First-principles data

| compound | space group | system | method | remark | result |
|---|---|---|---|---|---|
| monoclinic ZnCr2O2Se2 | Cm | point defect V_Se⁰ (site 1 of 3), 28-atom cell | r²SCAN+rVV10 | - | net spin moment of the cell 26 μB; largest spin moment on one atom 2.969 μB |
| orthorhombic KSn2Cl5 | Fmmm | point defect V_Cl⁰ (1-fold site), 32-atom cell | GGA-PBE | - | net spin moment of the cell 1 μB; largest spin moment on one atom 0.129 μB |
| trigonal Mg4TiSiO8 | P3m1 | point defect F_O (site 1 of 4), 12.5% F | r²SCAN | - | net spin moment of the cell 1 μB; largest spin moment on one atom 0.653 μB |
| monoclinic In3Al2P2As3 | Cm | point defect V_As⁰ (site 2 of 3), 30-atom cell | HSEsol | doubtful | net spin moment of the cell 1 μB |
| InGaO3 | R3c | Mo substituting for In, 25% Mo | r²SCAN | - | net spin moment of the cell 2.976 μB; largest spin moment on one atom 2.443 μB |
| 6H-ZnS | P6_3mc | point defect Zn_S⁰ (site 1 of 3), 36-atom cell | WC | doubtful: a missing or small moment may come from starting with too little spin, or none | net spin moment of the cell 0.000 μB; largest spin moment on one atom 0.000 μB |
| monoclinic YMn2O4 | C2/c | point defect Fe_Mn (site 1 of 2), 12.5% Fe | GGA-PBE | not the ground state | net spin moment of the cell 35 μB; largest spin moment on one atom 4.395 μB |
| cubic WO3 | Pm-3m | point defect V_O⁰, 32-atom cell | GGA-PBEsol | doubtful: the moment doesn't fit the electron count, so bands are partly filled on this k-mesh | net spin moment of the cell 0.659 μB; largest spin moment on one atom 0.131 μB |
| monoclinic GeSi2N4 | Pm | point defect V_N⁰ (site 4 of 8), 28-atom cell | LDA | doubtful | net spin moment of the cell 0.458 μB; largest spin moment on one atom 0.152 μB |
| rock-salt BaO | Fm-3m | neutral O vacancy, 32-atom cell | r²SCAN | doubtful: the moment doesn't fit the electron count, so bands are partly filled on this k-mesh | net spin moment of the cell 1.727 μB; largest spin moment on one atom 0.031 μB |
| Ga2AlPAs2 | P3m1 | Sn substituting for As (next to 4 Ga), 1 in 8 | HSE | doubtful | net spin moment of the cell 0.000 μB; largest spin moment on one atom 0.000 μB |
| monoclinic NiPS3 | C2/m | point defect S_Ni⁰, 30-atom cell | rVV10 | - | net spin moment of the cell 2 μB; largest spin moment on one atom 1.197 μB |